Simulation summary

TiCl4 adsorbed on clean cubic TaN(100) (distorted), coverage 0.65 per nm², intact
functional: r2SCAN+rVV10
remark: the thin slab distorts; the surface is metastable, as it has a lower form
net charge of the adsorbed species by Bader partitioning: -1.10 e
change in surface work function due to the adsorbate: 0.52 eV

In-Ga-Zn oxide (amorphous, 10:1:1 metal atomic ratio), O atom (neighbours In at 2.09 Å (which has 3 O), In at 2.20 Å (5 O), In at 2.27 Å (6 O), In at 2.31 Å (6 O); 3.32 Å from the defect) at an O vacancy (charge +1; the missing O was bonded to 3 In; nearest metals In at 1.7 Å, In at 2.1 Å, In at 2.7 Å, In at 3.0 Å and In at 3.5 Å)
functional: HSE06 on r2SCAN geometries
remark: not checked against measurements; a learned potential made the glass; the structure isn't a minimum in HSE06; this form is never the stable one in HSE06
¹⁷O isotropic hfcc: -35.6 MHz
principal ¹⁷O hyperfine coupling constant of smallest magnitude: -23.8 MHz
¹⁷O hyperfine principal value (intermediate in magnitude): -24.1 MHz
principal ¹⁷O hyperfine coupling constant of largest magnitude: -58.9 MHz